DFT results

At the HSE06 on r2SCAN+rVV10 geometries level, a free-standing (001) film of 8 cation layers cut from non-polar orthorhombic (Pbcn) Hf0.5Zr0.5O2 (indexed on a 5.0 × 5.7 × 5.2 Å cell, Hf and Zr in alternate planes, bare) (remark: this method missed its lab check; the k-mesh can miss a band edge) shows a bulk-referenced ionization potential (average of the two surfaces) of 8.23 eV. According to one-shot HSE06 on r2SCAN+rVV10 orbitals and geometries, a free-standing (100) film of 6 cation layers cut from polar orthorhombic (Pca21) ZrO2 (polar axis c, with 4 H2O taken up on each face per 26 Å² cell) (remark: not checked against measurements; some molecules are loosely bound and turn easily; sensitive to the arrangement of H; the k-mesh can miss a band edge) has an ionization energy of the surface with the higher vacuum level of 8.13 eV, an E_vac − E_VBM at the surface with the lower E_vac of 6.57 eV, an electron affinity of the surface with the higher vacuum level of 2.47 eV, a lower-vacuum-level-side electron affinity of 0.92 eV and a computed VBM–CBM gap (counting any surface states) of 5.65 eV. According to one-shot HSE06 on r2SCAN+rVV10 orbitals and geometries, a free-standing (100) film of 6 cation layers cut from monoclinic (P21/c) HfO2 (2×1 cell, bare) (remark: not checked against measurements; the k-mesh can miss a band edge) has a mean ionization potential (IP) of the top and bottom surfaces of 8.30 eV, a mean of the top- and bottom-surface EAs of 2.92 eV and a computed VBM–CBM gap (counting any surface states) of 5.38 eV.